Computed values

When wet-chemical scission of the organosilicate low-k model compound Si(CH3)(OH)2–OSiH3 at its Si–O bond by HF combined with H3PO4 in aqueous medium (3 extra explicit H2O, [preassociated etchant] = 1 M, associative mechanism) is calculated with ωB97M-V/C-PCM//B3LYP-D4 (remark: this method missed its lab check), the largest free energy barrier at 25 °C measured from the reactants or any preceding minimum is 84.3 kJ mol⁻¹ and the log10(k_Eyring/s⁻¹) per bond at 25 °C with 1 mol/L pre-associated etchant is -2.0.
When the aqueous-phase hydrolysis of the In-P linkage by H3O⁺ in the In(OH)2(H2O)-PH2 cluster representing InP (hydrolysis reaction, 3 additional explicit waters, etchant concentration 1 mol/L) is calculated with LC-ωPBE-D3(BJ)/SMD//B3LYP-D4 (remark: this method missed its lab check; the metal has fewer neighbors than in many solids, so may react far more easily than its film; the metal may hold too few waters; ωB97M-V's barriers on metals are below measured ones), the largest free energy barrier at 25 °C measured from the reactants or any preceding minimum is 78.5 kJ mol⁻¹ and the lg(k/s⁻¹) per bond from Eyring theory at 25 °C and c(etchant) = 1 mol/L is -1.0.
We ran r²SCAN-D4/SMD//B3LYP-D4 on SiGe cluster model Si(GeH3)F2-H undergoing Si-H oxidation by aqueous HO2⁻ (stepwise oxidative pathway, 1 M etchant, 3 added explicit waters) (remark: this method missed its lab check) and found that its largest free energy barrier at 25 °C measured from the reactants or any preceding minimum is 26.6 kJ mol⁻¹ and its lg(k/s⁻¹) per bond from Eyring theory at 25 °C and c(etchant) = 1 mol/L is 8.1.
When the aqueous cleavage of the As-O bond of As(OH)2-OAs(OH)2 (a cluster model of the native oxide of a III-V compound of As) by HF (explicit solvation by 3 further H2O, 1 mol/L etchant, second pathway other than the lowest identified, proceeding associatively) is calculated with ωB97M-V/SMD//B3LYP-D4 (remark: this method missed its lab check), the largest free energy barrier at 25 °C measured from the reactants or any preceding minimum is 78.9 kJ mol⁻¹.
When the aqueous Sc(OH)F(H2O)-OSc(OH)2(H2O) + HF2⁻ reaction (Sc–O cleavage, Sc2O3 cluster model) (3 added explicit waters, c(etchant) = 1 mol/L, via initial addition of the new group to the metal) is calculated with ωB97M-V/SMD//B3LYP-D4 (remark: this method missed its lab check; the metal has fewer neighbors than in many solids, so may react far more easily than its film; the metal may hold too few waters; ωB97M-V's barriers on metals are below measured ones; forms with a further bridge, which can be much lower, were left out), the largest free energy barrier at 25 °C measured from the reactants or any preceding minimum is 55.7 kJ mol⁻¹ and the lg(k/s⁻¹) per bond from Eyring theory at 25 °C and c(etchant) = 1 mol/L is 3.0.
When F⁻ attack on the germanium model cluster GeH2(OH)-GeH3 with Ge–Ge bond rupture in aqueous solution (explicit solvation by 3 further H2O, 1 mol/L etchant, second pathway other than the lowest identified, proceeding associatively) is calculated with LC-ωPBE-D3(BJ)/SMD//B3LYP-D4 (remark: this method missed its lab check; rough, as a constrained structure stands in for a saddle; ωB97M-V's barriers for Ge and SiGe are far above those from measured etch rates), the largest free energy barrier at 25 °C measured from the reactants or any preceding minimum is 141.8 kJ mol⁻¹.
We ran ωB97M-V/C-PCM//B3LYP-D4 on the aqueous cleavage of the Si-F bond of SiF3-F by HO2⁻ (keeping its O-O bond) (3 further explicit waters, etchant at 1 mol/L, an alternative to the lowest path found, associative path) (remark: this method missed its lab check; rough, as a constrained structure stands in for a saddle) and found that its largest free energy barrier at 25 °C measured from the reactants or any preceding minimum is 72.8 kJ mol⁻¹.
We ran ωB97M-V/SMD//B3LYP-D4 on the aqueous cleavage of the Si-N bond of Si(OH)3-NH2 (a cluster model of silicon nitride) by acid hydrolysis with H3O⁺ (6 further explicit waters, etchant at 1 mol/L, an alternative to the lowest path found, associative path) (remark: this method missed its lab check; ωB97M-V's Si-N barriers are far below those from measured etch rates) and found that its largest free energy barrier at 25 °C measured from the reactants or any preceding minimum is 32.5 kJ mol⁻¹.
We ran r²SCAN-D4/SMD//B3LYP-D4 on the aqueous cleavage of the Si-O bond of SiF3-OSi(NH2)3 (a cluster model of silicon oxynitride) by OH⁻ (3 further explicit waters, etchant at 1 mol/L, associative path) (remark: this method missed its lab check) and found that its largest free energy barrier at 25 °C measured from the reactants or any preceding minimum is 53.5 kJ mol⁻¹ and its lg(k/s⁻¹) per bond from Eyring theory at 25 °C and c(etchant) = 1 mol/L is 3.4.
We ran PBE0-D3(BJ)/SMD//B3LYP-D4 on the aqueous cleavage of the In-O bond of In(OH)2(H2O)-OZn(OH)(H2O)2 (a cluster model of an oxide of In, Ga, Zn or Sn, such as IGZO or ITO) by HCl (via initial addition of the incoming ligand to the metal, 1 M etchant as a preformed complex, 3 added explicit waters) (remark: this method missed its lab check; the metal has fewer neighbors than in many solids, so may react far more easily than its film; the metal may hold too few waters; ωB97M-V's barriers on metals are below measured ones; forms with a further bridge, which can be much lower, were left out) and found that its largest free energy barrier at 25 °C measured from the reactants or any preceding minimum is 25.1 kJ mol⁻¹ and its log10(k_Eyring/s⁻¹) per bond at 25 °C with 1 mol/L pre-associated etchant is 8.4.
When H3PO4-mediated Si–O bond hydrolysis in Si(OSiH3)3–OSiH3 (SiO2 cluster model) in water (with 3 extra explicit water molecules and 1 M etchant, via an associative route other than the lowest route identified) is calculated with ωB97M-V/SMD//B3LYP-D4 (remark: this method missed its lab check), the largest free energy barrier at 25 °C measured from the reactants or any preceding minimum is 99.4 kJ mol⁻¹.
When hydrolysis of the Ge–Si bond in the SiGe cluster model Ge(SiH3)3-SiH3 by H2O in aqueous solution (3 additional explicit water molecules, pure water, direct pathway without an adduct) is calculated with ωB97M-V/C-PCM//B3LYP-D4 (remark: this method missed its lab check; ωB97M-V's barriers for Ge and SiGe are far above those from measured etch rates), the largest free energy barrier at 25 °C measured from the reactants or any preceding minimum is 224.1 kJ mol⁻¹ and the log10(k_Eyring/s⁻¹) per bond at 25 °C in pure water is -26.5.